amorphous InGaZnO4, Zn atom (bonded to 4 O; 3.18 Å from the defect) at an O vacancy holding two H (charge 0; as two H on metals; the missing O was bonded to 3 In and 1 Ga; nearest metals Ga at 1.7 Å, In at 2.1 Å, In at 2.3 Å, In at 2.6 Å and Zn at 3.4 Å) by DFT (r2SCAN) (remark: not checked against measurements; a learned potential made the glass; with the core hole its sign may differ) → initial-state Zn 1s core-level shift (CLS) from the mean Zn binding energy in the defect-free film 0.01 eV, defect-induced initial-state shift in the Zn 1s binding energy of the same atom 0.11 eV